Simulation summary

1. tetragonal ThSbTe (P4/nmm): r²SCAN+rVV10 calculated E_gap 0.00 eV
2. cubic Mg7Ge4 (P-43m): DFT (r2SCAN) cell volume per atom 23.2 Å³/atom
3. orthorhombic Cs4AgGaTe4 (I222): DFT (r2SCAN) formation enthalpy -1.01 eV per atom
4. tetragonal ScHfN2 (I41/amd): DFT (PBEsol) cell volume per atom 11.2 Å³/atom